Q: What does r²SCAN give for a manganese substitutional on hafnium in t-HfO$_2$ (remark: this charge state isn't settled)?
A: The r$_{min}$(Mn–O), charge state q = +3 is 1.63 angstrom, the off-centre displacement of the Mn atom at charge +3 is 0.01 angstrom, the r$_{min}$(Mn–O), charge state q = +2 is 1.67 angstrom, the off-centre displacement of the Mn atom at charge +2 is 0.01 angstrom, the r$_{min}$(Mn–O), charge state q = -4 is 2.06 angstrom and the off-centre displacement of the Mn atom at charge -4 is 0.98 angstrom.

Q: What does r²SCAN give for Mn on Zr's site in HfZrO4 (space group Cmmm)?
A: The r$_{min}$(Mn–O), charge state q = +2 is 1.89 angstrom and the off-centre displacement of the Mn atom at charge +2 is 0.01 angstrom.